Calculated properties

According to SevenNet-0 (machine-learned potential), InAl4NAs4 (Imm2) has a bulk modulus of 62 GPa.
At the HSE06 level, Ni7Ag2 (P-62m) (remark: doubtful: the cell isn't fully relaxed) shows a volume of 13.3 Å³ per atom.